Calculated properties

ωB97X-D3(BJ) run on Ga(CH₃)₃ + HCl → Ga(CH₃)₂Cl + CH₄ (gas-phase protonolysis) finished: r_Ga–Cl (new bond in product 1) = 2.17 angstrom, Mayer bond order of the first product's new gallium–chlorine bond = 1.04, net atomic charge of Ga in the first product by Hirshfeld partitioning = 0.53 e, H-C distance (new bond, second product) = 1.10 angstrom, Mayer bond order of the second product's new hydrogen–carbon bond = 1.00
ωB97X-D3(BJ) run on gaseous GaCl3(PMe3)⁻, doublet, anion of: trichloro(trimethylphosphine)gallium finished: r(Ga-Cl) (center to ligand) = 2.412 angstrom, Ga-P internuclear distance = 2.449 angstrom, Cl–Ga–Cl angle = 119 deg, Cl–Ga–P angle = 84 deg
ωB97X-D3(BJ) run on exchange reaction GaF₃(g) + BCl₃(g) → GaClF₂(g) + BCl₂F(g) finished: r_Ga–Cl (new bond in product 1) = 2.09 angstrom, Mayer bond order of the first product's new gallium–chlorine bond = 1.22, net atomic charge of Ga in the first product by Hirshfeld partitioning = 0.72 e, B-F distance (new bond, second product) = 1.32 angstrom, Mayer bond order of the second product's new boron–fluorine bond = 1.27, q(B) (Hirshfeld, second product) = 0.25 e
ωB97X-D3(BJ) run on gaseous GaCl2(NMe3), name: dichloro(trimethylamine)gallium finished: r(Ga-Cl) (center to ligand) = 2.203 angstrom, Ga-N internuclear distance = 2.119 angstrom, Cl–Ga–Cl angle = 113 deg, Cl–Ga–N angle = 99 deg
ωB97X-D3(BJ) run on gaseous GaCl2Br, name: bromodichlorogallium finished: r(Ga-Cl) (center to ligand) = 2.110 angstrom, Ga-Br internuclear distance = 2.244 angstrom, Br–Ga–Cl angle = 120 deg, Cl–Ga–Cl angle = 119 deg
ωB97X-D3(BJ) run on gaseous GaCl(OMe)⁺, singlet, cation of: chloro(methoxo)gallium finished: Ga-Cl internuclear distance = 2.022 angstrom, Ga-O internuclear distance = 1.686 angstrom, Cl–Ga–O angle = 173 deg
ωB97X-D3(BJ) run on gaseous GaCl(PH3)⁻, doublet, anion of: chloro(phosphine)gallium finished: Ga-Cl internuclear distance = 2.463 angstrom, Ga-P internuclear distance = 3.004 angstrom, Cl–Ga–P angle = 70 deg
ωB97X-D3(BJ) run on gaseous GaCl(OH)2⁻, doublet, anion of: chlorodihydroxogallium finished: Ga-Cl internuclear distance = 2.315 angstrom, shortest central atom–ligand distance d(Ga–O) = 1.860 angstrom, longest center-to-ligand Ga–O distance = 1.870 angstrom, smallest Cl–Ga–O bond angle = 104 deg, largest chlorine–gallium–oxygen bond angle = 111 deg, O–Ga–O angle = 105 deg
ωB97X-D3(BJ) run on gaseous GaCl2(NH3)⁺, singlet, cation of: amminedichlorogallium finished: r(Ga-Cl) (center to ligand) = 2.066 angstrom, Ga-N internuclear distance = 2.013 angstrom, Cl–Ga–Cl angle = 140 deg, Cl–Ga–N angle = 110 deg
PBE0-D3(BJ) run on gaseous GaCl(OiPr)2 finished: coordination bond length Ga-Cl, central atom to ligand = 2.120 angstrom, coordination bond length Ga-O, central atom to ligand = 1.755 angstrom, IAO atomic charge at the Ga center = 1.08 e, atoms-in-molecules (AIM) charge of the central Ga atom = 1.79 e
ωB97X-D3(BJ) run on gaseous GaCl3(NH3), name: amminetrichlorogallium finished: r(Ga-Cl) (center to ligand) = 2.152 angstrom, Ga-N internuclear distance = 2.067 angstrom, Cl–Ga–Cl angle = 117 deg, Cl–Ga–N angle = 101 deg
ωB97X-D3(BJ) run on gaseous GaCl2Br⁻, doublet, anion of: bromodichlorogallium finished: r(Ga-Cl) (center to ligand) = 2.249 angstrom, Ga-Br internuclear distance = 2.406 angstrom, Br–Ga–Cl angle = 108 deg, Cl–Ga–Cl angle = 107 deg
ωB97X-D3(BJ) run on gaseous GaCl(NH2), name: amidochlorogallium finished: Ga-Cl internuclear distance = 2.166 angstrom, Ga-N internuclear distance = 1.826 angstrom, Cl–Ga–N angle = 115 deg
ωB97X-D3(BJ) run on gaseous GaCl3(NMe3), name: trichloro(trimethylamine)gallium finished: r(Ga-Cl) (center to ligand) = 2.158 angstrom, Ga-N internuclear distance = 2.048 angstrom, Cl–Ga–Cl angle = 115 deg, Cl–Ga–N angle = 103 deg
ωB97X-D3(BJ) run on gaseous GaCl2(OtBu)⁺, doublet, cation of: (tert-butoxo)dichlorogallium finished: r(Ga-Cl) (center to ligand) = 2.068 angstrom, Ga-O internuclear distance = 1.911 angstrom, Cl–Ga–Cl angle = 139 deg, smallest Cl–Ga–O bond angle = 110 deg, largest chlorine–gallium–oxygen bond angle = 112 deg
ωB97X-D3(BJ) run on gaseous GaCl(OiPr)⁻, singlet, anion of: chloro(isopropoxo)gallium finished: Ga-Cl internuclear distance = 2.431 angstrom, Ga-O internuclear distance = 1.886 angstrom, Cl–Ga–O angle = 98 deg